Calculations on amorphous Ge47Te29Se15S9 with r2SCAN with HSE06's shift (remark: a learned potential made the glass; this method failed a lab check: Tauc gap, between like materials) yield a calculated Tauc gap of 0.532 eV.

With r²SCAN, we obtain for amorphous Fe62Co26Zr12 (remark: a learned potential made the glass) a density of 7.783 g/cm³, a mean coordination of 12.7, a mean bond length of 2.649 Å and a formation energy of 0.0235 eV/atom.

Calculations on Sb13Te87 glass with r2SCAN with HSE06's shift (remark: a learned potential made the glass) yield a refractive index at 1550 nm of 4.978.

Calculations on Ge32Sb27Se41 glass with r2SCAN+rVV10 (remark: a learned potential made the glass) yield a density of 5.171 g/cm³, a Young's modulus of 29.7 GPa, a mean coordination of 2.94, a mean bond length of 2.582 Å and a formation energy of -0.0683 eV/atom.

Calculations on Sn0.66Zn0.34O1.66 glass with r²SCAN (remark: a learned potential made the glass) yield a static dielectric constant of 14.7.

Calculations on Nb0.5Ti0.5O2.25 glass with r2SCAN with HSE06's shift (remark: a learned potential made the glass) yield a calculated Tauc gap of 4.04 eV and a refractive index at 633 nm of 2.312.

Calculations on Si0.1Al0.07Te0.83O1.965 glass with r2SCAN with HSE06's shift (remark: a learned potential made the glass) yield a calculated Tauc gap of 3.64 eV and a refractive index at 633 nm of 2.095.

With r²SCAN, we obtain for Hf0.66La0.28Al0.06OxNy glass (N/(N+O) = 0.41) (remark: a learned potential made the glass) a static dielectric constant of 23.6.

Calculations on amorphous Hf75Ti16Sr9 oxide with r2SCAN with HSE06's shift (remark: a learned potential made the glass) yield a calculated Tauc gap of 4.44 eV and a refractive index at 633 nm of 2.096.

Calculations on Ge49Te51 glass with r2SCAN with HSE06's shift (remark: a learned potential made the glass; this method failed a lab check: Tauc gap, between like materials) yield a calculated Tauc gap of 0.346 eV.

Calculations on Hf0.54La0.46OxNy glass (N/(N+O) = 0.14) with r2SCAN+rVV10 (remark: a learned potential made the glass) yield a density of 7.939 g/cm³, a Young's modulus of 107 GPa, a mean coordination of the cations of 6.33, a mean bond length of 2.302 Å and a formation energy of -3.44 eV/atom.

Calculations on Al0.67La0.24Ti0.09O1.545 glass with r2SCAN with HSE06's shift (remark: a learned potential made the glass) yield a calculated Tauc gap of 4.59 eV and a refractive index at 633 nm of 1.838.

Calculations on Si0.52B0.32P0.16O1.92 glass with r²SCAN (remark: a learned potential made the glass) yield a static dielectric constant of 3.85.

Calculations on Zr0.36Ta0.3Ge0.22Te0.12O2.15 glass with r2SCAN with HSE06's shift (remark: a learned potential made the glass) yield a calculated Tauc gap of 4.60 eV and a refractive index at 633 nm of 2.047.

Calculations on Hf0.66Y0.34OxNy glass (N/(N+O) = 0.3) with r²SCAN (remark: a learned potential made the glass) yield a static dielectric constant of 21.2.

With r2SCAN with HSE06's shift, we obtain for Ge28Sb9Te63 glass (remark: a learned potential made the glass) a refractive index at 1550 nm of 4.838.